Simulation summary

orthorhombic BNi3Zn [Pmma] by r2SCAN meta-GGA => permittivity at 633 nm (ε1) -4.1, permittivity at 633 nm (ε2) 20
orthorhombic Ba2Cu5Zn5 [Pmmm] by r2SCAN meta-GGA => permittivity at 633 nm (ε1) -11, permittivity at 633 nm (ε2) 12
CaYAgAu [F-43m] by r2SCAN meta-GGA => permittivity at 633 nm (ε1) -3.9, permittivity at 633 nm (ε2) 3.9
monoclinic InLa2Ru2 [C2/c] by r2SCAN meta-GGA => permittivity at 633 nm (ε1) 4.3, permittivity at 633 nm (ε2) 26
tetragonal La5Se4Sn [I4/m] by r2SCAN+rVV10 => permittivity at 633 nm (ε1) 2.8, permittivity at 633 nm (ε2) 6.8
SrCa3Au [P21/m] by r2SCAN meta-GGA => permittivity at 633 nm (ε1) -8.3, permittivity at 633 nm (ε2) 5.9
orthorhombic CuZn5Zr6 [Immm] by r2SCAN meta-GGA => permittivity at 633 nm (ε1) 5.8, permittivity at 633 nm (ε2) 26
tetragonal BBaCu2Se4 [I-42m] by r2SCAN meta-GGA => permittivity at 633 nm (ε1) 4.5, permittivity at 633 nm (ε2) 1.2
hexagonal AuBaBi [P6_3/mmc] by r2SCAN+rVV10 => permittivity at 633 nm (ε1) 8.2, permittivity at 633 nm (ε2) 28
hexagonal Cu3ZnZr2 [P6_3/mmc] by r2SCAN meta-GGA => permittivity at 633 nm (ε1) -7.4, permittivity at 633 nm (ε2) 21
orthorhombic CuGaNiPt [Pmmm] by r2SCAN meta-GGA => permittivity at 633 nm (ε1) -8.2, permittivity at 633 nm (ε2) 23
tetragonal Ag4GeSb3Sr2 [P-4m2] by r2SCAN+rVV10 => permittivity at 633 nm (ε1) 5.0, permittivity at 633 nm (ε2) 12
orthorhombic Ga2InIr2NiZr3 [Amm2] by r2SCAN meta-GGA => permittivity at 633 nm (ε1) 6.5, permittivity at 633 nm (ε2) 25
MgIn5 [C2/m] by r2SCAN meta-GGA => permittivity at 633 nm (ε1) -42, permittivity at 633 nm (ε2) 15
Co2HfSi [Fm-3m] by r2SCAN meta-GGA => permittivity at 633 nm (ε1) 20, permittivity at 633 nm (ε2) 8.4
rhombohedral AuPdPt2 [R-3m] by r2SCAN meta-GGA => permittivity at 633 nm (ε1) -17, permittivity at 633 nm (ε2) 19